Simulation summary

MgCu₆S₆ (R3̄m) by DFT (r2SCAN) => net magnetic moment 0.00 μB/atom
Zr2CdIn3 (Cmmm) by DFT (r2SCAN) => net magnetic moment 0.00 μB/atom
MgCu2Ga3 (P4mm) by DFT (r2SCAN) => net magnetic moment 0.00 μB/atom
TiTeSe (P2₁/m) by r²SCAN+D4 => net magnetic moment 0.00 μB/atom